Relaxed structures from a DFT study of B on Ga's site at the Ga core of the 90° Shockley partial in GaSb (F-43m)

They can include metastable forms and reference structures, such as a clean host or a free molecule. Learned potentials proposed many of the starting structures, and made any amorphous part.

The defect in the dipole's cell (BGa287Sb288), relaxed in r2SCAN:
576
Lattice="21.2393 -21.3152 0.0118 23.7565 21.3152 -0.032 0 0 17.3492" pbc="T T T"
Sb 22.126 -18.208 0.009
Ga 24.601 -17.31 0.008
Sb 24.49 -14.653 0.007
Sb 16.975 -14.634 0.01
Ga 19.487 -13.748 0.013
Ga 26.956 -13.722 0
Sb 11.884 -11.094 0.022
Sb 19.446 -11.086 0.011
Sb 26.922 -11.08 -0.001
Ga 21.956 -10.206 0.007
Sb 29.428 -7.567 -0.004
Sb 21.985 -7.546 0.01
Ga 24.493 -6.657 0.004
Ga 31.92 -6.705 0.017
Ga 9.323 -6.594 0.017
Ga 16.986 -6.643 0.002
Sb 31.968 -4.053 0.016
Sb 17.103 -3.983 -0.001
Sb 24.609 -3.996 0.005
Sb 9.234 -3.921 0.012
Ga 4.157 -3.098 0.014
Ga 19.654 -3.109 0.004
Ga 27.12 -3.099 -0.005
Sb 20.005 -0.461 0.009
Ga 8.617 0.443 0.048
Ga 1.262 0.45 0.023
Ga 22.519 0.456 -0.012
Sb 22.849 3.103 -0.001
Sb 38.353 3.064 0.005
Sb 15.507 3.214 -0.006
Ga 17.983 4.05 -0.004
Ga 25.374 4.012 -0.002
Ga 40.85 4.021 -0.011
Sb 33.097 6.606 0.023
Sb 18.059 6.68 0.003
Sb 25.499 6.67 -0.002
Ga 35.629 7.525 -0.005
Ga 20.544 7.562 -0.005
Ga 28.022 7.554 0.002
Sb 20.572 10.208 0.001
Sb 28.068 10.219 -0.002
Ga 15.604 11.034 0.022
Ga 23.059 11.109 -0.009
Ga 30.587 11.111 0.012
Sb 23.026 13.765 -0.011
Sb 30.571 13.784 -0.005
Ga 18.054 14.568 -0.016
Ga 25.519 14.66 -0.013
Sb 25.416 17.318 -0.02
Ga 20.406 18.181 -0.018
Sb 3.817 -0.438 0.074
Ga 33.072 3.912 0.07
Sb 15.583 13.672 0.065
Ga 34.469 -3.262 0.189
Ga 14.973 0.651 0.343
Sb 34.989 -0.682 0.696
Ga 12.648 0.658 1.235
Sb 37.63 -0.657 1.918
Sb 13.207 -3.815 1.963
Sb 11.872 3.136 1.99
Sb 30.633 -11.126 2.131
Ga 13.169 -6.514 2.081
Ga 15.844 -3.047 2.143
Sb 31.101 -0.498 2.123
Ga 26.271 0.459 2.098
Ga 42.528 0.474 2.133
Ga 7.024 4.055 2.127
Ga 14.278 4.135 2.124
Ga 9.428 7.555 2.07
Sb 21.658 17.289 2.149
Ga 24.128 18.195 2.146
Sb 23.795 20.856 2.148
Sb 18.392 -18.19 2.177
Ga 20.884 -17.293 2.18
Sb 20.755 -14.641 2.177
Sb 28.19 -14.625 2.151
Ga 15.659 -13.79 2.181
Ga 23.248 -13.756 2.173
Sb 15.652 -11.1 2.173
Sb 23.202 -11.1 2.172
Ga 33.127 -10.299 2.155
Ga 10.625 -10.155 2.192
Ga 18.178 -10.204 2.183
Ga 25.692 -10.205 2.171
Sb 33.116 -7.671 2.163
Sb 25.716 -7.553 2.172
Sb 10.639 -7.456 2.18
Sb 18.211 -7.531 2.191
Ga 20.74 -6.657 2.181
Ga 28.21 -6.675 2.162
Sb 5.466 -3.963 2.191
Sb 20.862 -3.993 2.189
Sb 28.302 -4.018 2.165
Ga 38.007 -3.274 2.167
Ga 30.797 -3.157 2.188
Ga 23.39 -3.095 2.172
Ga 7.976 -3.018 2.229
Sb 23.719 -0.445 2.159
Ga 18.897 0.445 2.21
Ga 5.124 0.456 2.236
Sb 4.595 3.094 2.167
Sb 19.137 3.1 2.17
Sb 26.63 3.106 2.155
Ga 36.937 3.861 2.168
Ga 21.634 4 2.169
Ga 29.202 3.968 2.162
Sb 29.294 6.644 2.163
Sb 36.886 6.571 2.157
Sb 14.347 6.746 2.161
Sb 21.758 6.655 2.166
Ga 31.839 7.509 2.205
Ga 16.84 7.554 2.173
Ga 24.256 7.563 2.166
Sb 16.853 10.187 2.187
Sb 24.303 10.222 2.164
Sb 31.87 10.205 2.178
Ga 19.328 11.084 2.17
Ga 26.809 11.119 2.164
Sb 19.292 13.731 2.168
Sb 26.792 13.782 2.159
Ga 21.766 14.636 2.159
Ga 29.301 14.688 2.165
Ga 35.589 -6.822 2.274
Sb 16.409 -0.438 2.264
Sb 34.287 3.01 2.292
Sb 35.563 -4.19 2.376
Sb 7.729 -0.354 2.404
Ga 33.548 0.444 2.611
Sb 12.626 -0.371 3.814
Ga 12.074 -2.965 4.212
Sb 41.246 -0.462 4.244
Ga 29.867 0.447 4.244
Ga 38.667 0.453 4.2
Ga 10.672 4.096 4.195
Sb 10.657 6.725 4.238
Sb 22.131 -18.206 4.348
Ga 24.606 -17.308 4.35
Sb 24.485 -14.659 4.341
Sb 16.972 -14.644 4.346
Ga 19.486 -13.759 4.345
Ga 26.962 -13.769 4.336
Sb 19.448 -11.098 4.345
Sb 26.909 -11.125 4.334
Ga 29.394 -10.267 4.306
Ga 21.958 -10.215 4.342
Ga 14.391 -10.141 4.326
Sb 21.988 -7.556 4.343
Sb 29.385 -7.632 4.323
Sb 14.403 -7.443 4.296
Ga 31.883 -6.856 4.33
Ga 24.492 -6.66 4.34
Sb 31.883 -4.238 4.329
Sb 24.606 -4.003 4.336
Ga 4.125 -3.117 4.349
Ga 27.111 -3.11 4.331
Sb 3.782 -0.457 4.338
Sb 27.376 -0.454 4.309
Ga 1.269 0.458 4.32
Sb 15.425 3.093 4.271
Sb 22.856 3.103 4.335
Sb 38.324 3.097 4.319
Sb 8.206 3.22 4.323
Ga 17.91 3.979 4.333
Ga 25.384 4.005 4.325
Ga 40.848 4.009 4.308
Sb 18.03 6.633 4.339
Sb 25.51 6.67 4.328
Ga 20.519 7.529 4.333
Ga 35.629 7.514 4.335
Ga 13.128 7.59 4.33
Ga 28.034 7.562 4.326
Sb 13.12 10.214 4.337
Sb 20.559 10.182 4.332
Sb 28.086 10.236 4.327
Ga 23.045 11.092 4.333
Ga 30.61 11.146 4.337
Sb 23.014 13.749 4.329
Sb 30.621 13.834 4.328
Ga 18.057 14.595 4.347
Ga 25.505 14.643 4.325
Sb 25.394 17.299 4.317
Ga 20.417 18.2 4.313
Sb 11.882 -11.099 4.355
Ga 16.954 -6.601 4.357
Ga 9.388 -6.498 4.358
Sb 39.223 -4.072 4.361
Sb 17.037 -3.93 4.367
Sb 9.415 -3.791 4.359
Ga 19.611 -3.083 4.352
Sb 19.969 -0.437 4.438
Ga 15.11 0.423 4.389
Ga 22.522 0.453 4.367
Sb 30.431 3.063 4.359
Sb 33.091 6.597 4.406
Ga 15.62 11.027 4.365
Sb 15.606 13.655 4.406
Ga 34.292 -3.292 4.541
Ga 33.055 3.9 4.467
Ga 8.793 0.657 4.71
Sb 33.802 -0.697 5.067
Ga 11.079 0.653 5.699
Sb 31.15 -0.673 6.262
Sb 11.821 3.144 6.349
Sb 37.671 -0.504 6.43
Ga 42.514 0.458 6.421
Ga 9.428 7.572 6.426
Sb 18.367 -18.203 6.514
Ga 20.866 -17.309 6.518
Sb 20.746 -14.652 6.518
Sb 28.191 -14.619 6.519
Ga 23.244 -13.772 6.515
Ga 15.703 -13.727 6.512
Sb 15.668 -11.051 6.498
Sb 23.194 -11.115 6.513
Sb 30.633 -11.108 6.478
Ga 33.119 -10.257 6.517
Ga 10.622 -10.162 6.524
Ga 18.195 -10.19 6.51
Ga 25.686 -10.228 6.505
Sb 25.7 -7.577 6.508
Sb 33.112 -7.63 6.528
Sb 10.632 -7.466 6.525
Sb 18.225 -7.528 6.508
Ga 20.75 -6.654 6.509
Ga 28.195 -6.721 6.498
Ga 13.164 -6.54 6.492
Sb 28.255 -4.076 6.503
Sb 5.434 -4.004 6.51
Sb 20.869 -3.996 6.507
Sb 13.207 -3.851 6.475
Ga 30.744 -3.276 6.479
Ga 37.966 -3.17 6.508
Ga 7.929 -3.056 6.509
Ga 23.397 -3.1 6.506
Sb 23.733 -0.451 6.526
Ga 26.245 0.477 6.499
Sb 4.598 3.108 6.506
Sb 19.107 3.087 6.509
Sb 26.609 3.12 6.505
Ga 14.303 4.001 6.459
Ga 21.62 3.984 6.501
Ga 29.161 4.006 6.497
Ga 37.043 3.992 6.526
Ga 7.044 4.062 6.52
Sb 14.33 6.649 6.481
Sb 21.75 6.645 6.502
Sb 29.276 6.67 6.506
Sb 36.952 6.662 6.502
Ga 16.815 7.522 6.509
Ga 24.253 7.545 6.497
Ga 31.815 7.547 6.541
Sb 16.844 10.164 6.532
Sb 24.298 10.205 6.498
Sb 31.858 10.229 6.515
Ga 19.326 11.057 6.502
Ga 26.804 11.096 6.497
Sb 19.303 13.703 6.5
Sb 26.777 13.758 6.492
Ga 21.767 14.644 6.496
Ga 29.282 14.653 6.491
Sb 21.665 17.303 6.487
Ga 24.138 18.209 6.487
Sb 23.83 20.873 6.467
Ga 35.598 -6.806 6.579
Sb 35.57 -4.174 6.648
Ga 15.796 -2.997 6.557
Sb 7.338 -0.444 6.626
Ga 4.863 0.446 6.557
Ga 18.627 0.45 6.592
Sb 34.522 3.064 6.635
Sb 16.008 -0.337 6.761
Ga 35.242 0.49 6.943
Sb 11.084 -0.392 8.226
Ga 30.133 0.449 8.544
Ga 10.671 4.093 8.524
Ga 11.713 -2.983 8.551
Sb 27.547 -0.459 8.596
Sb 41.394 -0.466 8.622
Ga 38.909 0.437 8.55
Sb 8.269 3.084 8.649
Sb 30.47 3.092 8.636
Sb 10.645 6.716 8.595
Ga 13.131 7.552 8.644
Sb 22.129 -18.209 8.689
Ga 24.607 -17.315 8.688
Sb 24.496 -14.658 8.684
Sb 16.975 -14.632 8.682
Ga 19.487 -13.748 8.686
Ga 26.966 -13.734 8.685
Sb 11.881 -11.09 8.696
Sb 19.446 -11.085 8.683
Sb 26.926 -11.089 8.678
Ga 14.399 -10.167 8.676
Ga 21.956 -10.206 8.68
Ga 29.417 -10.22 8.653
Sb 29.431 -7.573 8.67
Sb 14.43 -7.481 8.655
Sb 21.985 -7.546 8.681
Ga 24.494 -6.657 8.677
Ga 31.921 -6.709 8.691
Ga 9.305 -6.608 8.695
Ga 16.977 -6.635 8.68
Sb 31.969 -4.056 8.69
Sb 39.212 -4.102 8.653
Sb 17.089 -3.975 8.675
Sb 24.61 -3.996 8.677
Sb 9.219 -3.944 8.701
Ga 4.16 -3.096 8.695
Ga 19.641 -3.104 8.681
Ga 27.121 -3.102 8.667
Sb 19.963 -0.455 8.694
Ga 1.263 0.45 8.72
Ga 22.489 0.455 8.668
Sb 22.841 3.101 8.674
Sb 38.353 3.064 8.679
Sb 15.493 3.214 8.679
Ga 33.072 3.912 8.743
Ga 17.974 4.042 8.68
Ga 25.368 4.009 8.673
Ga 40.849 4.022 8.663
Sb 33.097 6.607 8.697
Sb 18.058 6.677 8.679
Sb 25.494 6.667 8.674
Ga 28.017 7.549 8.677
Ga 35.629 7.528 8.669
Ga 20.542 7.559 8.672
Sb 13.126 10.179 8.655
Sb 20.573 10.207 8.676
Sb 28.062 10.213 8.674
Ga 15.609 11.044 8.699
Ga 23.059 11.108 8.667
Ga 30.58 11.102 8.688
Sb 15.586 13.68 8.741
Sb 23.027 13.765 8.665
Sb 30.559 13.772 8.671
Ga 18.057 14.573 8.659
Ga 25.519 14.66 8.663
Sb 25.419 17.318 8.656
Ga 20.408 18.183 8.657
Sb 3.818 -0.438 8.798
Ga 8.6 0.398 8.781
Ga 34.469 -3.264 8.863
Ga 14.88 0.665 9.084
Sb 34.99 -0.683 9.369
Ga 12.587 0.686 10.135
Sb 37.63 -0.657 10.591
Sb 13.201 -3.788 10.712
Sb 11.86 3.205 10.679
Sb 28.2 -14.648 10.837
Ga 23.248 -13.755 10.845
Sb 15.652 -11.1 10.844
Sb 23.203 -11.1 10.844
Sb 30.63 -11.113 10.819
Ga 33.128 -10.297 10.835
Ga 25.693 -10.205 10.844
Sb 33.116 -7.669 10.84
Sb 25.717 -7.553 10.844
Ga 28.212 -6.677 10.835
Ga 13.161 -6.495 10.792
Sb 28.304 -4.02 10.837
Ga 38.007 -3.273 10.842
Ga 23.391 -3.096 10.842
Ga 15.844 -3.045 10.83
Sb 31.103 -0.499 10.795
Sb 23.718 -0.445 10.825
Ga 26.272 0.459 10.766
Ga 42.519 0.474 10.811
Sb 4.605 3.086 10.847
Sb 26.631 3.105 10.826
Ga 36.936 3.862 10.841
Ga 7.046 4.021 10.795
Ga 21.632 3.997 10.846
Ga 29.203 3.968 10.835
Ga 14.283 4.158 10.807
Sb 29.294 6.644 10.836
Sb 36.885 6.572 10.83
Sb 21.755 6.653 10.843
Sb 14.351 6.764 10.842
Ga 9.421 7.573 10.772
Ga 16.846 7.561 10.847
Ga 24.255 7.562 10.842
Sb 24.303 10.223 10.84
Ga 19.331 11.087 10.844
Ga 26.809 11.121 10.839
Sb 19.293 13.733 10.844
Sb 26.795 13.786 10.835
Ga 21.767 14.636 10.834
Ga 29.305 14.696 10.842
Sb 21.657 17.289 10.824
Ga 24.126 18.195 10.821
Sb 23.782 20.853 10.831
Sb 18.391 -18.189 10.851
Ga 20.883 -17.292 10.854
Sb 20.755 -14.64 10.85
Ga 15.658 -13.79 10.853
Ga 10.626 -10.155 10.868
Ga 18.178 -10.205 10.854
Sb 10.636 -7.456 10.857
Sb 18.212 -7.532 10.861
Ga 20.741 -6.658 10.852
Sb 5.476 -3.952 10.869
Sb 20.864 -3.995 10.857
Ga 30.798 -3.158 10.861
Ga 7.978 -2.972 10.908
Ga 18.854 0.442 10.907
Sb 19.133 3.095 10.851
Ga 31.84 7.509 10.88
Sb 16.856 10.193 10.863
Sb 31.87 10.205 10.853
Ga 35.59 -6.82 10.951
Sb 16.349 -0.433 10.977
Ga 5.176 0.453 10.954
Sb 34.287 3.011 10.966
Sb 35.563 -4.188 11.051
Sb 7.811 -0.307 11.2
Ga 33.55 0.444 11.284
Sb 12.47 -0.238 12.791
Ga 12.021 -2.898 12.94
Sb 41.236 -0.463 12.918
Ga 29.869 0.447 12.915
Ga 38.659 0.452 12.875
Sb 15.426 3.096 12.946
Ga 10.662 4.113 12.877
Sb 10.664 6.734 12.934
Sb 22.133 -18.202 13.021
Ga 24.609 -17.302 13.018
Sb 24.483 -14.655 13.014
Sb 16.972 -14.647 13.016
Ga 19.485 -13.76 13.017
Ga 26.961 -13.769 13.006
Sb 11.883 -11.103 13.029
Sb 19.449 -11.099 13.016
Sb 26.909 -11.124 13.007
Ga 29.391 -10.258 12.991
Ga 14.394 -10.153 13.001
Ga 21.958 -10.216 13.014
Sb 21.99 -7.557 13.014
Sb 29.383 -7.626 13.003
Sb 14.413 -7.457 12.976
Ga 31.883 -6.853 13.007
Ga 24.493 -6.659 13.01
Ga 16.962 -6.61 13.031
Ga 9.389 -6.506 13.036
Sb 31.882 -4.236 13.005
Sb 39.221 -4.073 13.037
Sb 24.608 -4.002 13.007
Sb 17.052 -3.94 13.038
Sb 9.398 -3.803 13.036
Ga 4.122 -3.115 13.021
Ga 19.623 -3.09 13.025
Ga 27.113 -3.11 13.002
Sb 3.773 -0.457 13.012
Sb 27.379 -0.454 12.977
Ga 1.262 0.461 12.996
Ga 22.535 0.453 13.035
Sb 22.863 3.103 13.009
Sb 30.432 3.064 13.032
Sb 38.321 3.097 12.994
Sb 8.226 3.187 13.01
Ga 17.913 3.981 13.012
Ga 25.389 4.006 12.998
Ga 40.846 4.008 12.98
Sb 18.028 6.633 13.015
Sb 25.512 6.67 13.002
Ga 20.517 7.529 13.01
Ga 35.629 7.511 13.01
Ga 13.134 7.593 13.017
Ga 28.035 7.563 13.001
Sb 13.121 10.215 13.018
Sb 20.558 10.181 13.008
Sb 28.087 10.236 13.002
Ga 15.62 11.027 13.042
Ga 23.044 11.092 13.009
Ga 30.61 11.145 13.011
Sb 23.014 13.749 13.004
Sb 30.622 13.833 13.003
Ga 18.056 14.593 13.022
Ga 25.505 14.644 13
Sb 25.392 17.299 12.991
Ga 20.414 18.199 12.988
Sb 19.987 -0.444 13.103
Ga 15.056 0.44 13.115
Ga 33.055 3.899 13.141
Sb 33.091 6.596 13.081
Sb 15.606 13.654 13.082
Ga 34.291 -3.29 13.217
Ga 9.11 0.723 13.605
Sb 33.801 -0.696 13.741
B 11.135 0.734 14.441
Sb 31.149 -0.671 14.936
Sb 11.752 2.943 14.958
Sb 13.23 -3.864 15.126
Sb 37.669 -0.505 15.107
Ga 42.503 0.458 15.093
Ga 14.242 3.913 15.133
Ga 9.428 7.574 15.115
Sb 23.815 20.869 15.134
Sb 18.365 -18.203 15.186
Ga 20.863 -17.307 15.189
Sb 20.742 -14.651 15.191
Sb 28.189 -14.61 15.19
Ga 23.239 -13.768 15.187
Ga 15.705 -13.737 15.184
Sb 15.675 -11.066 15.168
Sb 23.191 -11.112 15.187
Sb 30.633 -11.106 15.16
Ga 33.118 -10.255 15.195
Ga 10.626 -10.165 15.2
Ga 18.199 -10.196 15.184
Ga 25.682 -10.223 15.176
Sb 25.698 -7.573 15.181
Sb 33.111 -7.629 15.205
Sb 10.64 -7.47 15.199
Sb 18.233 -7.535 15.181
Ga 20.757 -6.658 15.182
Ga 28.192 -6.714 15.175
Ga 13.174 -6.554 15.166
Sb 28.253 -4.07 15.179
Sb 5.43 -4.001 15.182
Sb 20.879 -4.001 15.18
Ga 30.743 -3.273 15.154
Ga 37.965 -3.17 15.184
Ga 7.925 -3.056 15.179
Ga 23.405 -3.101 15.179
Ga 15.819 -3.007 15.226
Sb 23.748 -0.453 15.193
Ga 4.896 0.468 15.195
Ga 26.256 0.477 15.169
Sb 4.601 3.123 15.175
Sb 19.121 3.089 15.181
Sb 26.613 3.121 15.179
Ga 21.631 3.987 15.174
Ga 29.164 4.007 15.171
Ga 37.042 3.991 15.201
Ga 7.047 4.073 15.181
Sb 14.298 6.587 15.158
Sb 21.754 6.647 15.176
Sb 29.279 6.671 15.18
Sb 36.952 6.659 15.177
Ga 16.787 7.487 15.184
Ga 24.257 7.547 15.172
Ga 31.817 7.548 15.216
Sb 16.829 10.138 15.206
Sb 24.301 10.207 15.173
Sb 31.861 10.229 15.19
Ga 19.313 11.042 15.177
Ga 26.807 11.099 15.172
Sb 19.296 13.692 15.174
Sb 26.78 13.761 15.167
Ga 21.761 14.637 15.17
Ga 29.286 14.656 15.166
Sb 21.66 17.298 15.162
Ga 24.132 18.205 15.16
Ga 35.597 -6.806 15.255
Sb 35.569 -4.174 15.323
Sb 7.382 -0.435 15.261
Ga 18.678 0.448 15.26
Sb 34.521 3.063 15.311
Sb 16.078 -0.349 15.417
Ga 35.24 0.49 15.62
Sb 11.078 -0.29 16.618
Ga 11.716 -2.918 17.13
Ga 38.908 0.436 17.226
Ga 30.132 0.45 17.22
Ga 10.683 4.006 17.17
Ga 14.407 -10.187 17.344
Ga 29.414 -10.213 17.328
Sb 14.446 -7.508 17.316
Sb 39.21 -4.105 17.328
Sb 27.546 -0.457 17.273
Sb 41.393 -0.467 17.298
Sb 8.241 3.108 17.33
Sb 30.469 3.093 17.312
Sb 10.653 6.653 17.251
Ga 13.123 7.535 17.314
Sb 13.121 10.164 17.327
